Simulation summary

tetragonal Co3FeLa4Si4 [P-42m, tetragonal]; r2SCAN; ρ_calc: 6.20 g cm⁻³; E_hull (compound itself excluded from the hull): 24 meV atom⁻¹; cohesive energy: 5.04 eV atom⁻¹; electronic DOS g(EF): 0.42 per eV per atom
Ta2CdC [P-3m1]; r2SCAN; ρ_calc: 13.04 g cm⁻³; E_hull (compound itself excluded from the hull): 71 meV atom⁻¹; cohesive energy: 6.60 eV atom⁻¹; electronic DOS g(EF): 0.31 per eV per atom
rhombohedral Au3Pt4Ni2Na [R-3m, rhombohedral]; r2SCAN; ρ_calc: 16.25 g cm⁻³; E_hull (compound itself excluded from the hull): 68 meV atom⁻¹; cohesive energy: 4.46 eV atom⁻¹; electronic DOS g(EF): 0.48 per eV per atom
orthorhombic InMg2LiTe4 [Pmn21, orthorhombic]; r2SCAN+rVV10; ρ_calc: 4.26 g cm⁻³; E_hull (compound itself excluded from the hull): 5 meV atom⁻¹; cohesive energy: 3.11 eV atom⁻¹
rhombohedral CrLiF6 [R-3, rhombohedral]; r2SCAN+U+rVV10; ρ_calc: 3.27 g cm⁻³; E_hull (compound itself excluded from the hull): -20 meV atom⁻¹
monoclinic SrBaOI2 [C2/m, monoclinic]; r2SCAN; ρ_calc: 4.78 g cm⁻³; E_hull (compound itself excluded from the hull): 13 meV atom⁻¹; cohesive energy: 4.27 eV atom⁻¹
Sr5Ca2Mg4O5N4 [R3m]; r2SCAN; ρ_calc: 4.14 g cm⁻³; E_hull (compound itself excluded from the hull): 13 meV atom⁻¹; cohesive energy: 4.63 eV atom⁻¹
Bi3Sb2Br5F10 [C2/m]; r2SCAN+rVV10; ρ_calc: 6.11 g cm⁻³; E_hull (compound itself excluded from the hull): 34 meV atom⁻¹; cohesive energy: 3.43 eV atom⁻¹
rhombohedral TiZn2GeO6 [R3, rhombohedral]; r2SCAN; ρ_calc: 5.72 g cm⁻³; E_hull (compound itself excluded from the hull): 45 meV atom⁻¹; cohesive energy: 5.04 eV atom⁻¹
triclinic AuAg7Si2O8 [P1, triclinic]; r2SCAN; ρ_calc: 7.16 g cm⁻³; E_hull (compound itself excluded from the hull): 22 meV atom⁻¹; cohesive energy: 4.16 eV atom⁻¹
monoclinic HfRhF7 [P21/c, monoclinic]; r2SCAN; ρ_calc: 6.05 g cm⁻³; E_hull (compound itself excluded from the hull): 46 meV atom⁻¹; cohesive energy: 5.02 eV atom⁻¹
ZrGa3 [I4/mmm]; r2SCAN; ρ_calc: 7.31 g cm⁻³; E_hull (compound itself excluded from the hull): 17 meV atom⁻¹; cohesive energy: 4.06 eV atom⁻¹; electronic DOS g(EF): 0.26 per eV per atom
trigonal SnCaF6 [P-31c, trigonal]; r2SCAN+rVV10; ρ_calc: 3.79 g cm⁻³; E_hull (compound itself excluded from the hull): -71 meV atom⁻¹; cohesive energy: 4.69 eV atom⁻¹
rhombohedral MoNb3Na3O12 [R-3, rhombohedral]; r2SCAN; ρ_calc: 4.07 g cm⁻³; E_hull (compound itself excluded from the hull): 40 meV atom⁻¹; cohesive energy: 5.86 eV atom⁻¹
tetragonal Ti2LaBaN4 [P4/nmm, tetragonal]; r2SCAN; ρ_calc: 5.86 g cm⁻³; E_hull (compound itself excluded from the hull): 36 meV atom⁻¹; cohesive energy: 5.90 eV atom⁻¹; electronic DOS g(EF): 0.22 per eV per atom
monoclinic Pd13Y5 [Pm, monoclinic]; r2SCAN; ρ_calc: 9.11 g cm⁻³; cohesive energy: 4.91 eV atom⁻¹; electronic DOS g(EF): 0.284 per eV per atom
rhombohedral Pt2Ni2H [R-3m, rhombohedral]; r2SCAN; ρ_calc: 15.50 g cm⁻³; E_hull (compound itself excluded from the hull): 80 meV atom⁻¹; cohesive energy: 4.63 eV atom⁻¹; electronic DOS g(EF): 0.71 per eV per atom
monoclinic GeNb2Te4 [C2/m, monoclinic]; r2SCAN+rVV10; ρ_calc: 7.10 g cm⁻³; E_hull (compound itself excluded from the hull): 176 meV atom⁻¹; cohesive energy: 4.32 eV atom⁻¹; electronic DOS g(EF): 0.48 per eV per atom
tetragonal BeGeB2N4 [I-4, tetragonal]; r2SCAN; ρ_calc: 4.48 g cm⁻³; E_hull (compound itself excluded from the hull): 141 meV atom⁻¹; cohesive energy: 5.83 eV atom⁻¹
monoclinic Nb5Sc4CuO20 [P2/c, monoclinic]; r2SCAN; ρ_calc: 4.98 g cm⁻³; E_hull (compound itself excluded from the hull): 23 meV atom⁻¹; cohesive energy: 6.69 eV atom⁻¹
orthorhombic Be2Co [Cmmm, orthorhombic]; r2SCAN; ρ_calc: 5.08 g cm⁻³; E_hull (compound itself excluded from the hull): 28 meV atom⁻¹; cohesive energy: 4.30 eV atom⁻¹; electronic DOS g(EF): 0.34 per eV per atom
tetragonal CdCu2SiO4 [I-42m, tetragonal]; r2SCAN; ρ_calc: 5.75 g cm⁻³; E_hull (compound itself excluded from the hull): 175 meV atom⁻¹; cohesive energy: 4.59 eV atom⁻¹
wolframite-type TaGaO4 [P2/c, monoclinic]; r2SCAN; ρ_calc: 8.19 g cm⁻³; E_hull (compound itself excluded from the hull): -17 meV atom⁻¹; cohesive energy: 6.34 eV atom⁻¹
orthorhombic SnHf2O6 [Pbcn, orthorhombic]; r2SCAN; ρ_calc: 8.68 g cm⁻³; E_hull (compound itself excluded from the hull): 39 meV atom⁻¹; cohesive energy: 6.79 eV atom⁻¹